Calculated properties

Compound & Space group & Case & Functional & Remark & Largest local magnetic moment (spin contribution) [μ_B] \\
\hline
AmOCl & P4/nmm & - & HSE12 & - & 5.393 \\
CsH4AlO2F4 & C2/c & neutral H vacancy (site 2 of 2), 24-atom cell & HSE06+SOC & doubtful: differences from other cells or methods may come from unequal k-meshes, smearings or other settings & 0.761 \\